First-principles data

crystal; method; remark; result
P2₁3 RhSi(100)/Fm-3m KBr(100); r2SCAN+rVV10 with HSE06 band edges; this method failed a lab check: a barrier's change between two metals on one substrate; "barrier height ΦBn 2.07 eV; barrier height ΦBp 3.45 eV"
Cm AlGa3N4(010) [wurtzite (11-20)] on Pmc21 InGaN2(010) [wurtzite (10-10)]; r2SCAN+rVV10 with HSE06 band edges; -; "valence band lineup (AlGa₃N₄ measured from InGaN₂) -0.457 eV; conduction band lineup (AlGa₃N₄ measured from InGaN₂) 1.68 eV"
P21/c Pb2O3(10-1) on P21/c La2Si2O7(001); r2SCAN+rVV10 with HSE06 band edges; -; "valence band lineup (Pb₂O₃ measured from La₂Si₂O₇) 1.10 eV; conduction band lineup (Pb₂O₃ measured from La₂Si₂O₇) -3.86 eV"
Pnma MoGe₂(001)/I4/mmm WSi₂(101); r2SCAN+rVV10; -; "ideal work of separation 3.20 J/m^2; shortest interatomic distance across the interface 2.35 Å; contact potential difference Φ(MoGe₂) − Φ(WSi₂) -0.921 eV"
Mg₃Ru/a-ZrO₂ interface; r2SCAN; "a learned potential made the glass; this method failed a lab check: effective work function on HfO₂"; effective work function of the metal on the dielectric 3.52 eV
P4₂/mnm TaO₂(100)/P-3m1 AgScSe₂(10-10); r2SCAN+rVV10; -; "shortest interatomic distance across the interface 1.96 Å; dipole potential step across the interface -0.0798 eV"
Im-3m Na(110) on Pm-3m HoRh(110); r2SCAN+rVV10; -; "ideal work of separation 1.14 J/m^2; shortest interatomic distance across the interface 2.86 Å; contact potential difference Φ(Na) − Φ(HoRh) -0.758 eV"
Fd-3m SrPd₂(111)/P6₃/mmc CuS(0001); r2SCAN+rVV10; -; "ideal work of separation 1.83 J/m^2; shortest interatomic distance across the interface 2.29 Å; contact potential difference Φ(SrPd₂) − Φ(CuS) -2.80 eV"
R-3m CuGaO₂(01-12) grown on F-43m AgI(100), coincidence cell 2; r2SCAN+rVV10 with HSE06 band edges; -; "valence band lineup (CuGaO₂ measured from AgI) -0.490 eV; conduction band lineup (CuGaO₂ measured from AgI) -0.325 eV"
I4₁md NbP(001)/C2/m In₂Ge₂O₇(010); r2SCAN+rVV10; -; "shortest interatomic distance across the interface 2.17 Å; dipole potential step across the interface -0.0429 eV"
Fm-3m Al(100)/Pa-3 CoS₂(100); r2SCAN+rVV10; -; "ideal work of separation 1.17 J/m^2; shortest interatomic distance across the interface 2.34 Å; contact potential difference Φ(Al) − Φ(CoS₂) -0.511 eV"
Pnma LaLuO₃(001) grown on R-3m Cs₂O(10-14); r2SCAN+rVV10 with HSE06 band edges; -; "valence band lineup (LaLuO₃ measured from Cs₂O) -0.865 eV; conduction band lineup (LaLuO₃ measured from Cs₂O) 3.42 eV"
Rh₂Ge/SiGe(110) Schottky contact; r2SCAN; -; energy per unit interface area 0.105 J/m^2
P-4m2 InGaAs₂(112) [zincblende (110)] grown on R-3m Sr₂NBr(10-14); r2SCAN+rVV10 with HSE06 band edges; -; "valence band lineup (InGaAs₂ measured from Sr₂NBr) 0.710 eV; conduction band lineup (InGaAs₂ measured from Sr₂NBr) -1.61 eV"
La₂SiO₅(100) with a Pt(001) overlayer; r2SCAN+rVV10; this method failed a lab check: a work of adhesion's change between two substrates; "ideal work of separation 1.23 J/m^2; effective work of adhesion min(W_sep, 2γ_metal) 1.23 J/m^2; Young–Dupré contact angle 120 deg"
bilayer with SiH on top of GeH; r2SCAN+rVV10 with HSE06 band edges; -; conduction band lineup (SiH measured from GeH) 0.509 eV